Simulation summary

Compound & Symmetry & System & Functional & Result \\
\hline
Sr4Mn2Ga2O11 & Cmmm & - & r2SCAN meta-GGA & magnetic moment 0.00 μ_B/atom \\
MgIrGa2 & P4_2/mnm & - & DFT (PBE) & E_form -0.43 eV atom⁻¹ \\
MnGaSb2O6 & P-1 & - & HSE06 hybrid DFT & calculated Eg^dir 3.00 eV \\
CsCaSbSe4 & P2_1 & - & r2SCAN+rVV10 & mean atomic volume 33.3 A^3/atom \\
BN & Imm2 & - & r2SCAN meta-GGA & magnetic moment 0.00 μ_B/atom \\
K3O(N3) & P4/mbm & compare: mixture & PBE against the same mixture & PBE energy relative to the mixture of competing phases 5 meV per atom \\
TlLuZr3S8 & R-3m & - & r2SCAN+rVV10 & E_form -1.75 eV atom⁻¹ \\
Hf2Fe3Sb2 & R3m & - & DFT (PBE) & crystallographic density Dx 11.06 g/cm^3; E_coh 5.03 eV atom⁻¹ \\